DFT results

(101̄0)-oriented hcp Sr surface in #194, 10.9 Å thick by PBE -> DOS within ~0.2 eV of E_F 1.417 states/eV per atom
Ga₂Cs₂Br₃Cl₃ in #42 by PBEsol -> V/N 30.0 Å^3/atom
LaSO in #64 by HSE06+D3(BJ) -> calculated minimum direct band gap 3.176 eV
RuNiSi4 in C2/m, (100) surface, 18.8 Å film by PBE -> DOS within ~0.2 eV of E_F 0.344 states/eV per atom
Fe₂O₃ in #167 by PBE+U -> net magnetization 1.99 μB/atom; vs measured: Fe2O3 (γ, Fd-3m): saturation moment per atom = 0.46 μB (extrapolated to 0 K)
(101̄0)-oriented YLu surface in #166, 4.0 Å thick by PBEsol -> workfunction 3.11 eV
BeZnSTe in R3m, (11-20) surface, 7.8 Å film by HSE06@PBE -> calculated band-gap energy 2.77 eV
Sc₃B₂Al₃N₈ in #6 by mBJ -> effective mass of electrons 0.49 mₑ
Pt₃SSe₅ in #157, 2D sheet, number of layers: 3 by r2SCAN (remark: doubtful) -> E_vac − E_VBM 5.12 eV
Nb₃V₂TaC₆ in #12 by PET-OMAD-S (machine-learned potential) -> V/N 10.3 Å^3/atom
Zn₂CdMgO₄ in #6 by PBEsol -> ΔE_f -1.66 eV/atom
SiGe in P21 by GFN1-xTB (tight binding) -> calculated band-gap energy 0.77 eV; vs measured: Si0.5Ge0.5 (alloy, amorphous): optical gap = 1.45 eV (film, hydrogenated a-Si,Ge:H, about 50 at.% Ge, glow discharge, Tauc plot)
AlScN₂ in #123, neutral nitrogen vacancy defect (Vac_{N}) (next to 4 Al and 2 Sc), 32-atom supercell, elemental reference states by r2SCAN -> formation energy 3.74 eV
HgGeSb₂ in #160, tin replacing antimony (Sn_{Sb}) (next to 3 Ge and 1 Hg), substituted fraction x = 1/14 by PBEsol -> unit-cell edge length a 4.471 Å, lattice constant c 21.81 Å, average nearest-neighbor distance at the 4-coordinate dopant site 2.759 Å, lattice volume change on a per-atom basis -0.419 %
TiRu, (110) surface slab, about 9 Å thick, with aluminum in place of the outermost titanium by PBEsol -> calculated band-gap energy 0.00 eV
Cd2Zn3S5 in Cm, neutral Zn vacancy (site 3 of 3), 30-atom cell, from the pure elements by LDA (remark: doubtful: it includes the strain energy of another functional's geometry) -> formation energy 4.13 eV
ZnSnI4Br2, sheet by LDA (remark: doubtful: it includes the strain energy of another functional's geometry) -> ΔE_mix vs. isostructural 2D ZnSnBr₆ and 2D ZnSnI₆ 4.418 meV atom⁻¹
ZnCdO2 in P4/mmm by LDA -> polycrystalline transverse sound velocity 2.958 km/s, elastic-constant Debye temperature T_D 442.2 K
Zn₄CdMg₃Se₈ in #156 by PET-MAD-S 1.6 (machine-learned potential) -> ΔE_f -1.06 eV/atom
Ga₃PAsSb in #156, bismuth replacing antimony (Bi_{Sb}), substituted fraction x = 1/4 by PBE -> DOS within ~0.4 eV of E_F 0.053 states/eV per atom
Ba₂H₃NO₆ in #189 by PBE+D3(BJ) -> ΔE_f -1.61 eV/atom
MgCdS2, (11-20) film, about 8 Å thick ({110} on the underlying cubic axes), with Te for the outermost S by WC -> E_vac − E_VBM 5.05 eV
(110)-oriented β-tin Si surface in #141, 21.9 Å thick by PBEsol -> mean distance to the closest neighbouring atom 2.462 Å, separation of the film's two opposite outermost atomic planes 20.27 Å, min. internuclear distance 2.425 Å
(112̄0)-oriented PtPdTe₂ surface in #160, 6.0 Å thick by LDA -> workfunction 5.09 eV